ZrO2 with a largely disordered Al3Mg overlayer, interfacial oxygen 7 nm⁻² was studied in r2SCAN (remark: a learned potential made the glass), where its work function of the parted electrode equals 3.992 eV.
Pm-3m Cu3Au(100) on P-1 Nb2Se9(001) was studied in r2SCAN+rVV10 with HSE06 band edges (remark: this method failed a lab check: a barrier's change between two metals on one substrate), where its electron barrier equals 0.69 eV and its hole barrier equals 0.80 eV.
Within r2SCAN+rVV10, phosphorene on Mo0.5W0.5Se2 is found to have a binding energy of 18.49 meV/Å², a spacing of 3.491 Å and an interface dipole of 0.059 eV.
Within r2SCAN with HSE06's opening, SiO2(amorphous)/HfO2(largely crystalline) with a layer of 50% Ba–50% Bi mixed oxide (remark: a learned potential made the glass) is found to have a calculated slab gap of 4.234 eV.
Within r2SCAN+rVV10, the Mo-ended MoB2(0001) (rhombohedral MoB2 type)/NiAl(110) interface is found to have a work of separation of 4.13 J/m², a work of adhesion (at most twice the metal's surface energy) of 4.00 J/m², a contact angle of 0 degrees and a spacing of 2.20 Å.
the tetragonal TiAl3(001)/triclinic Mg2V2O7(001) interface was studied in r2SCAN+rVV10 with HSE06 band edges (remark: this method failed a lab check: a barrier's change between two metals on one substrate), where its electron barrier equals 0.47 eV and its hole barrier equals 3.76 eV.
Within r2SCAN+rVV10, PtSSe on ZrS2 is found to have a binding energy of 14.56 meV/Å², a spacing of 3.365 Å and an interface dipole of -0.111 eV.
the Hf0.3Ge0.7O2–ML MoTe2 interface was studied in r2SCAN (remark: a learned potential made the glass; this method failed its lab check), where its insulator density equals 4.698 g/cm³ and its insulator's optical permittivity equals 2.821.
Within r2SCAN+rVV10 with HSE06 band edges, the Pb-ended PbTiO3(100) (tetragonal perovskite type)/Zn(0001) interface is found to have an electron barrier of 1.08 eV.
tetragonal AlInAs2(112) [zincblende (110)] on top of tetragonal CdGeAs2(110), lattice match 3 was studied in r2SCAN+rVV10 with HSE06 band edges (remark: not checked against measurements), where its valence offset (film less substrate) equals -0.24 eV and its conduction offset (film less substrate) equals 0.71 eV.
Within r2SCAN+rVV10, P6/mmm ThNi2(10-10) on R-3m GeSb2Te4(0001) is found to have a shortest distance across of 2.52 Å and an interface dipole of -0.03 eV.
Within r2SCAN, a Cr/AlN(10-10) stack is found to have an interface energy of 3.50 J/m².
Within r2SCAN with hybrid band edges, amorphous Nb0.5Si0.5O1.93N0.21 on GaN (remark: a learned potential made the glass; this method failed a lab check: barrier for electrons) is found to have an electron barrier of 1.672 eV.
orthorhombic Si2CN4(100) on top of monoclinic HgCdO2(11-1) was studied in r2SCAN+rVV10 with HSE06 band edges, where its valence offset (film less substrate) equals 0.28 eV and its conduction offset (film less substrate) equals 4.20 eV.
rhombohedral PdCoO2(01-12)/cubic CoSi(110) was studied in r2SCAN+rVV10, where its work of separation equals 2.28 J/m², its shortest distance across equals 1.73 Å and its contact potential equals -0.10 eV.
Within r2SCAN+rVV10 with HSE06 band edges, the cubic FeCo(110)/A-Nd2O3(01-11) interface (remark: this method failed a lab check: a barrier's change between two metals on one substrate; 4f levels left out) is found to have an electron barrier of 2.33 eV and a hole barrier of 2.94 eV.
rhombohedral perovskite CsGeI3(11-20) on top of cubic In2O3(110) was studied in r2SCAN+rVV10 with HSE06 band edges, where its valence offset (film less substrate) equals 2.95 eV and its conduction offset (film less substrate) equals 1.41 eV.
Within r2SCAN with HSE06 band edges, Al on AlN(0001) (remark: this method failed its lab check) is found to have an electron barrier of 2.37 eV and a hole barrier of 3.24 eV. Measurements on Al on AlN find a Schottky barrier for electrons of 1.76 eV (film).
Within r2SCAN, an YAs/Ge(001) stack is found to have an interface energy of 0.65 J/m².
I-42d ZnGeAs2(100) on Fd-3m Si(100), fit 2 was studied in r2SCAN+rVV10 with HSE06 band edges (remark: this method missed its lab check), where its valence offset (film less substrate) equals 0.38 eV and its conduction offset (film less substrate) equals 0.29 eV.
the cubic TiC(100)/cubic AgSbF6(100) interface was studied in r2SCAN+rVV10 with HSE06 band edges (remark: this method failed a lab check: a barrier's change between two metals on one substrate), where its electron barrier equals 0.07 eV and its hole barrier equals 3.26 eV.
zircon-type NbBO4(110) on top of tetragonal Ba2ZrO4(001) was studied in r2SCAN+rVV10 with HSE06 band edges, where its valence offset (film less substrate) equals -3.19 eV and its conduction offset (film less substrate) equals -3.50 eV.
BiScO3/KTaO3, (001) orientation, at the in-plane lattice constant of Ba0.5Pb0.5SnO3 was studied in a dielectric-dependent hybrid with spin–orbit coupling (remark: this method failed a lab check: barrier for electrons), where its electron barrier from the first layer into the second equals -0.295 eV.
the hexagonal Tm(0001)/trigonal Pd3P2S8(0001) interface was studied in r2SCAN+rVV10 with HSE06 band edges (remark: this method failed a lab check: a barrier's change between two metals on one substrate; 4f levels left out), where its electron barrier equals 0.70 eV and its hole barrier equals 1.82 eV.
tetragonal CoPt(001)/cubic InAs(100) was studied in r2SCAN+rVV10, where its shortest distance across equals 2.45 Å and its interface dipole equals -0.34 eV.
a ScSi/Si(001) stack, with segregated Hf was studied in r2SCAN, where its interface energy equals 0.70 J/m².
the YF3(010) (β-YF3 type)/Ti(0001) interface was studied in r2SCAN+rVV10 (remark: this method failed a lab check: a work of adhesion's change between two substrates), where its work of separation equals 0.94 J/m², its work of adhesion (at most twice the metal's surface energy) equals 0.94 J/m² and its contact angle equals 127 degrees.
Within a dielectric-dependent hybrid with spin–orbit coupling, KNbO3/KTaO3, (001) orientation, at the in-plane lattice constant of KNbO3 (remark: this method failed a lab check: barrier for electrons) is found to have an electron barrier from the first layer into the second of 0.661 eV.
tetragonal TaO2(100)/hexagonal NbSi2(0001) was studied in r2SCAN+rVV10, where its work of separation equals 2.14 J/m², its shortest distance across equals 1.75 Å and its contact potential equals 1.15 eV.
Within r2SCAN+rVV10, Cd(0001) on Al-ended Ta2AlC(0001) (211 MAX structure) is found to have a work of separation of 1.80 J/m², a work of adhesion (at most twice the metal's surface energy) of 0.92 J/m², a contact angle of 0 degrees and a spacing of 2.50 Å.
Within r2SCAN, the Zr0.7Mg0.3O1.7–InGaAs2 interface (remark: a learned potential made the glass; this method failed its lab check) is found to have an insulator density of 4.769 g/cm³ and an insulator's optical permittivity of 4.091.
W in place of Ti at the interface of TiN(001) on In0.5Ga0.5As(001) (1.44×10¹⁴ per cm²) was studied in r2SCAN (remark: the Fermi level reaches a band edge; an idealized interface; this method failed its lab check on Si and Ge), where its shift of the electron barrier (doped less clean) equals -0.08 eV.